Calculated properties

Task: estimate the harmonic transition-state theory on r2SCAN+rVV10//rev-vdW-DF2 result for the surface reaction Rh(CH2CHCH2)* + O* = Rh* + CH2CHCH2O* on the (111) facet of Rh (remark: the same calculation in rev-vdW-DF2 missed its lab check on barriers; the saddle is only one stage's, and another may be higher; DFT didn't follow the whole path; the slab's lower magnetic state isn't used).
Answer: 200 °C forward rate constant per site at unit coverages, log10(k/s⁻¹) -6.6, 300 °C forward rate constant per site at unit coverages, log10(k/s⁻¹) -3.3, 400 °C forward rate constant per site at unit coverages, log10(k/s⁻¹) -1.1 and log10 kb (s⁻¹ per site, unit coverages) at 300 °C 5.3

Q: What does r2SCAN-D4//ωB97X-D3(BJ) give for the gas-phase dissociative electron attachment e⁻ + c-C4H6F2 → C4H5F2⁻ (SMILES FC1(F)[CH]CC1) + H (parent molecule: 1,1-difluorocyclobutane) (remark: not checked against measurements)?
A: The thermochemical reaction threshold ΔE(0 K) is 3.12 eV.

Q: What does rev-vdW-DF2 give for the reaction CH3CHCH2* → CH3CCH2* + H* on Co(0001) (remark: not checked against measurements)?
A: The ΔrE for separately adsorbed species is 0.07 eV.

Q: What does rev-vdW-DF2//r2SCAN+rVV10 give for tricarbonyl(trimethylenemethane)ruthenium adsorbed on a full inhibitor layer of bis(dimethylamino)dimethylsilane (bound by SiMe2(NMe2)2 → SiC6H17N2* + ½ H2; 2.0 per nm²) on pristine Mo(110) (1.54 nm² supercell) (remark: not checked against measurements; it binds more strongly between the inhibitors)?
A: The energy of molecular adsorption, with negative values meaning bound is -0.38 eV.

Q: What does PBEsol on rescaled r2SCAN geometries give for a freestanding (0001) thin film (t = 1.75 nm) of molybdenum monophosphide in #187 (11 atomic layers, Mo-terminated on both sides, ordered N adlayer of 5.5 atoms/nm² on the top surface, T = 300 K, transport along [1-100]) (remark: not checked against measurements)?
A: The Sharvin conductance per unit width is 10.7 G₀/nm, the area-normalized ballistic conductance is 0.478 ×10¹⁵ S/m², the ballistic conductance per unit area relative to bulk is 0.771, the σ/σ_bulk (same constant τ) is 0.413 and the fraction of the adsorbate-free film's ballistic conductance along the same lattice direction is 0.755.

Task: estimate the LDA result for wurtzite AlN with Ca on 18.8% of the cation sites and compensating vacancies on 6.25% of the N sites (stress-free, one quasi-random Al39Ca9N45 cell, single domain) (remark: not checked against measurements).
Answer: e33 1.23 C/m², e31 -0.48 C/m², e15 -0.32 C/m² and effective piezoelectric stress coefficient e31,f of a clamped film -1.08 C/m²

Task: estimate the B2GP-PLYP-D3(BJ)//ωB97X-D3(BJ) result for the gas-phase ion-pair formation e⁻ + RhMeF2 → RhF2⁻ + CH3⁺ + e⁻ (remark: not checked against measurements).
Answer: thermochemical reaction threshold ΔE(0 K) 8.94 eV

Q: What does r2SCAN+rVV10 on r2SCAN geometries give for brittle cleavage along a (111) sheet of In solutes occupying Cu lattice sites in copper in #225 (4.52 In atoms/nm² (1 per 4 primitive surface cells), charge-neutral supercell, cleaved between atomic layers 2.06 Å apart) (remark: not checked against measurements)?
A: The relaxed cleavage energy (sum over both faces) is 2.75 J/m^2.

Task: estimate the r2SCAN+rVV10 result for the reaction Si-N + HBr → Si-Br + H-N of one molecule with one Si-N bond in Si2N2O (amorphous) (at one 1.75 Å bond picked as typical, with the attacked Si bonded to 2 O and 2 N, and the leaving N to 3 Si at angles of 131° and 132° to the bond, with the molecule beside it, before it reacts) (remark: a learned potential made the glass).
Answer: partial charge of the attacked silicon from Bader analysis 3.18 e, Bader charge of the leaving nitrogen -2.27 e, Bader charge of the molecule-derived Br -0.16 e and net Bader charge on the transferring H 0.14 e

Q: What does r2SCAN+rVV10 give for a surface O atom (bonded to Si, and to Si of the adsorbate; 0.1 Å above the adsorbate-free surface's top heavy atom) beside the adsorbed product of the step O-SiH(NMe2)2* → O-SiH2(NMe2)* + MeN=CH2 (earlier: SiH(NMe2)3 binds at O-H and loses NMe2 as HNMe2) on α-cristobalite SiO2(101) with 4.9 single silanols per nm² (coverage 0.61 per nm²) (remark: the product may have lower forms)?
A: The bond distance R(O–Si) is 1.61 Å and the r(O_surf–Si_ads) is 1.63 Å.

Task: estimate the LDA result for polar orthorhombic (Pca21) HfO2 with Sc on 3.12% of the cation sites and F on 1.56% of the anion sites (stress-free, one quasi-random Hf31ScO63F cell, uniform polarization reversal with the polar and spacer layers swapping roles) (remark: not checked against measurements; another path to the same state is lower).
Answer: polarization reversal barrier 138.8 meV per formula unit

Q: What does B2GP-PLYP-D3(BJ)//ωB97X-D3(BJ) give for the dissociation of TaCl2Br2 into TaCl2Br and Br in the gas phase (remark: not checked against measurements; a ground state's spin is unsure)?
A: The bond dissociation energy D_0 is 3.93 eV.

Q: What does r2SCAN with a full core hole give for an O atom (of a hydroxyl; neighbours In at 2.19 Å (which has 5 O), In at 2.48 Å (6 O), In at 2.56 Å (6 O); H at 0.969 Å; 0.97 Å from the defect) at interstitial H (charge +1; as a hydroxyl; nearest metals Zn at 2.3 Å, Zn at 2.5 Å, In at 2.6 Å, Zn at 2.9 Å and In at 2.9 Å) in amorphous indium-zinc oxide (1:1 In:Zn) (broadening of 1 eV, energy axis shifted so the ZnO peak matches experiment) (remark: such values missed their lab check; a learned potential made the glass)?
A: The O K-edge onset energy (σ = 0.25 Mb) is 532.67 eV, the intensity-weighted mean energy of the O K-edge absorption (528–548 eV) is 538.77 eV, the O K-edge XAS peak position (1st of 3 peaks) is 534.9 eV, the energy of the 2nd of 3 peaks in the O K-edge XANES is 538.5 eV and the O K-edge absorption peak energy (3rd of 3 peaks) is 543.6 eV.

Task: estimate the LAK on r2SCAN geometries result for an H atom (neighbours Zn at 1.78 Å (which has 4 O), In at 2.15 Å (6 O); nearest O at 2.10 and 2.46 Å) at interstitial H (charge 0; as H on metal; nearest metals Zn at 1.8 Å, In at 2.2 Å, In at 3.0 Å, Zn at 3.1 Å and Zn at 3.3 Å) in a-InGaZnO4 (low density, 5.53 g/cc) (remark: a learned potential made the glass; the structure isn't a minimum in HSE06; this form is never the stable one in HSE06).
Answer: l = 0 component of the spin population in the atom's PAW augmentation sphere 0.217 electrons

Task: estimate the HISS result for Ga-site Sn neighboring a N vacancy in wurtzite gallium mononitride in #186 (M_tot = 1 μ_B at q = +1, M_tot = 0 μ_B at q = 0) (remark: such values missed their lab check).
Answer: spectral width of the emission at T = 0 K (h⁺ capture, initial q = 0) 0.37 eV

Task: estimate the DLPNO-CCSD(T)/CBS//B3LYP-D4 plus ωB97M-V/SMD solvation result for aqueous-phase Ge–H bond breaking by the HF2⁻ ion in GeH(GeH3)2-H (a molecular model of germanium) (3 additional explicit water molecules, 1 M etchant, direct pathway without adduct formation) (remark: this method missed its lab check; the change with temperature is unreliable; ωB97M-V's barriers for Ge and SiGe are far above those from measured etch rates).
Answer: decadic logarithm of the Eyring–Polanyi rate per bond in s⁻¹ at 80 °C with etchant at 1 mol dm⁻³ -11.3

Q: What does HSE06 at r2SCAN's lattice give for C-site B neighboring an O interstitial in 4H-carborundum (4H polytype, charge -1, Cs symmetry, local vibrational mode: the highest of 2, shared by the defect's O and B)?
A: The harmonic vibrational frequency is 1292 1/cm.

Q: What does DD-r2SCAN give for Si-site Ga in β-trisilicon tetranitride (lowest-energy structure taken separately for each charge) (remark: the supercell may bias an open shell's anisotropy; not checked against measurements)?
A: The minimum principal component of the elastic dipole tensor for q = 0 (positive = expansive) is 8.3 eV, the second-largest principal component of the elastic dipole tensor for charge state 0 (positive if the defect expands the lattice) is 10.6 eV and the largest principal value of the elastic dipole tensor in charge state 0 (positive for lattice expansion) is 14.9 eV.

Q: What does r2SCAN give for interstitial O in amorphous In-Ga-Zn oxide (In:Ga:Zn = 1:3:6) (at a site where it rests at charge 0 as a peroxide ion, with O bonded to Ga at 1.95 Å, Zn at 2.00 Å, Zn at 2.23 Å, and O bonded to In at 2.31 Å, In at 2.36 Å, Fermi level at the conduction band minimum, against ½O2) (remark: a learned potential made the glass; not checked against measurements, and a related check on crystals missed; one site in one model)?
A: The charged-state formation energy (q = 0) is 0.95 eV.

Task: estimate the RPBE on rescaled rev-vdW-DF2 geometries result for substitutional Br at the Ru site 4.2 Å below the Ru/Si-terminated (110) surface of CsCl-type RuSi (remark: the same calculation in rev-vdW-DF2 missed its lab check on pure metals).
Answer: Br-for-Ru substitutional energy with μ(Br) = E(HBr, gas) − ½E(H2, gas) and μ(Ru) = E(solid Ru) per atom 7.23 eV

Task: estimate the ωB97M-V/SMD//B3LYP-D4 result for the aqueous cleavage of the Si-O bond of Si(OH)3-OSiH3 (a cluster model of SiO2) by two HF (3 further explicit waters, etchant at 1 mol/L, its parts already together, associative path) (remark: this method missed its lab check).
Answer: activation free energy at 25 °C (largest rise from the reactants or any earlier minimum) 57.1 kJ mol⁻¹ and log₁₀(k_TST/s⁻¹) per bond (25 °C, [preassociated etchant] = 1 M) 2.8

Task: estimate the r2SCAN+rVV10 result for wurtzite AlN with Sr on 8.33% of the cation sites and Ge on 8.33% of the cation sites (stress-free, one quasi-random Al40Sr4Ge4N48 cell).
Answer: κ⊥ (static, perpendicular to c, fixed strain) 8.74 and static dielectric tensor component ε33 at fixed strain 11.15

Q: What does r2SCAN give for the V_Al–B complex in copper dialuminide in #140 (B coordination: 4 Al + 4 Cu)?
A: The lowest of the three local vibrational mode energies of B (host atoms fixed) is 40 meV, the intermediate ħω of the three localized B modes in a rigid host lattice is 52 meV and the highest of the three localised-mode energies of boron (frozen host) is 52 meV.

Task: estimate the non-spin-polarized r2SCAN+rVV10//rev-vdW-DF2 result for CH3CH2CH2CH* decomposition to CH3CH2CH2C* + H* on CoSi(100) (remark: the same calculation in rev-vdW-DF2 missed its lab check; these minima needn't be the lowest).
Answer: ΔE‡_fwd relative to the local minimum adjoining the TS on the reactant side 0.206 eV and transition-state energy relative to the local minimum just after it on the reaction path 0.248 eV

Task: estimate the PBEsol result for TiO2 in the anatase structure with Ti-site substitution of 1 Si per 8 f.u. ((101) film at -2% biaxial strain, space group Cm, the ideal anatase cell's axes, single domain at 0 K and fixed strain) (remark: the same calculation in r2SCAN+rVV10 missed its lab check).
Answer: out-of-plane dielectric constant between fields of ±1 MV/cm 45.9, P_ind normal to the film (E = 1 MV/cm, stiffer sense) 3.96 μC/cm² and capacitive energy density at 1 MV/cm (E ⊥ film plane, stiffer bias direction) 1.97 J/cm³

Task: estimate the harmonic transition-state theory on rev-vdW-DF2 result for CH3CC(O)CHC* dissociation into CH3C* and CCHCO* on Ru(0001) (remark: this method missed its lab check on barriers).
Answer: log10 k_fwd (s⁻¹) at 200 °C 9.9, log10 k_fwd (s⁻¹) at 300 °C 10.4, log10 k_fwd (s⁻¹) at 400 °C 10.8 and log10 kb (s⁻¹ per site, unit coverages) at 300 °C 2.5

Q: What does LAK on r2SCAN geometries give for an In atom (neighbours O at 2.03, 2.09, 2.10, 2.19 and 2.29 Å; nearest metal Zn at 3.12 Å; 4.39 Å from the defect) at an O vacancy (charge +1; the missing O was bonded to 3 Ga; nearest metals Ga at 1.8 Å, Ga at 2.4 Å, Ga at 2.8 Å, Ga at 2.9 Å and Ga at 3.1 Å) in In-Ga-Zn oxide (amorphous, 1:4:1 metal atomic ratio) (remark: not checked against measurements; a learned potential made the glass; the isotropic part lacks core polarization; this form is never the stable one in HSE06)?
A: The isotropic part of the ¹¹⁵In hyperfine tensor is 54.2 MHz, the smallest-magnitude eigenvalue of the In-115 hyperfine matrix is 51.0 MHz, the ¹¹⁵In hyperfine coupling tensor principal component (intermediate in magnitude) is 51.7 MHz and the ¹¹⁵In A-tensor principal value (largest by absolute value) is 60.0 MHz.

Q: What does HSE06-D3(BJ)//r2SCAN+rVV10 give for the reaction Cl* + H* → HCl(g) (recombinative desorption) at a threefold atom at the trench's edge and the dimer atom that it bears (Ga-Cl and As-H) on β2(2×4) GaAs (001) slab with an otherwise bare surface (2.55 nm² surface cell) (remark: r2SCAN+rVV10 missed its lab check on barriers)?
A: The reaction barrier is 1.35 eV, the reverse barrier height with respect to the products in their adsorbed state is 0.23 eV and the overall energy barrier including desorption (largest rise from any state to a later one) is 1.49 eV.

Q: What does RPBE-D3//r2SCAN+rVV10 give for AlMe3 adsorbed on a free monolayer of MoSe2 (undissociated, 0.66 molecules/nm²) (remark: not checked against measurements)?
A: The adsorption energy relative to ½ Al2Me6 is -0.20 eV.

Task: estimate the HSE06 result for a H interstitial in rutile magnesium difluoride (remark: the host's gap may be too narrow).
Answer: charge-state transition level (1+/1-) referenced to the VBM 6.78 eV and charge-state transition level (1+/1-) under the CBM 2.69 eV

Q: What does CCSD(T)//ωB97X-D3(BJ) give for gaseous CoCl2(PH3) (name: dichloro(phosphine)cobalt) (remark: not checked against measurements; a ground state's spin is unsure)?
A: The adiabatic IP is 9.14 eV.

Q: What does r2SCAN+rVV10//rev-vdW-DF2 give for the reaction Ti(CH3CH(CH3)O)2* + H* → Ti(CH3CH(CH3)O)* + CH3CH(CH3)OH* on Si-terminated C54-TiSi2(111) (remark: the same calculation in rev-vdW-DF2 missed its lab check; the saddle is only one stage's, and another may be higher; DFT didn't follow the whole path)?
A: The Ea relative to separately adsorbed reactants is 1.28 eV.